Simulation summary

r2SCAN on HSE06 geometries gives F on O's site next to a vacancy of Si in α-quartz SiO2 in P3221 (charge 0, spin 1/2, about C1 symmetry, nucleus: F with 1 Si at 1.58 Å, part of the defect, 3.15 Å from the atom with the most spin) (remark: in a test radical the isotropic part was over 25% off the all-electron value) an isotropic ¹⁹F hyperfine coupling a of -2.39 MHz and an axial ¹⁹F hyperfine coupling b (A∥ = a + 2b) of 1.60 MHz.

DD-PBE0 on HSE06 geometries gives the fluorine–hydrogen complex (F_i–H_i) in monoclinic hafnium oxide in #14 (charge +1, spin 1/2, about C1 symmetry, nucleus: F with 2 O at 2.12 to 2.29 Å and 3 Hf at 2.22 to 2.48 Å, part of the defect, 2.12 Å from the atom with the most spin) an isotropic ¹⁹F hyperfine coupling a of 319 MHz, an axial ¹⁹F hyperfine coupling b (A∥ = a + 2b) of 155 MHz and a net spin on the atom (in its Voronoi cell) of 0.079 electrons.

DD-PBE0 on HSE06 geometries gives the fluorine–fluorine complex (F_i–F_i) in IGZO (InGaZnO4) in #10 (Ga and Zn ordered in rows, charge -1, spin 1/2, about Cs symmetry, nucleus: F with 1 Ga at 1.89 Å and 1 Zn at 1.99 Å, part of the defect, 2.61 Å from the atom with the most spin, mean of 2 alike) (remark: this charge is never the stable one) an isotropic ¹⁹F hyperfine coupling a of -10.1 MHz, an axial ¹⁹F hyperfine coupling b (A∥ = a + 2b) of 8.40 MHz and a net spin on the atom (in its Voronoi cell) of 0.002 electrons.

DD-PBE0 on HSE06 geometries predicts that the fluorine–hydrogen complex (F_O–H_i) in sapphire (alumina) (charge +1, spin 1/2, about C1 symmetry, nucleus: F with 4 Al at 1.93 to 2.20 Å and 1 H at 2.01 Å, part of the defect, 2.01 Å from the atom with the most spin) (remark: this charge is never the stable one) has an isotropic ¹⁹F hyperfine coupling a of 314 MHz, an axial ¹⁹F hyperfine coupling b (A∥ = a + 2b) of 60.2 MHz and a net spin on the atom (in its Voronoi cell) of 0.031 electrons.

DFT-HSE06 predicts that the boron–fluorine complex (B_C–F_C) in 4H-silicon carbide in #186 (4H polytype, charge +1, spin 1/2, on the quasi-cubic site of C and the quasi-cubic site of C, about C1 symmetry, nucleus: F with 2 Si at 1.84 to 1.86 Å, part of the defect, 2.54 Å from the atom with the most spin) (remark: this charge is never the stable one; in a test radical the isotropic part was over 25% off the all-electron value) has an isotropic ¹⁹F hyperfine coupling a of 1514 MHz and an axial ¹⁹F hyperfine coupling b (A∥ = a + 2b) of 57.9 MHz.

r2SCAN on HSE06 geometries gives interstitial F in bixbyite In2O3 in Ia-3 (charge 0, spin 1/2, about C1 symmetry, nucleus: F with 2 In at 2.12 to 2.17 Å and 1 O at 2.26 Å, part of the defect, 2.26 Å from the atom with the most spin) (remark: in a test radical the isotropic part was over 25% off the all-electron value) an isotropic ¹⁹F hyperfine coupling a of 160 MHz and an axial ¹⁹F hyperfine coupling b (A∥ = a + 2b) of 174 MHz.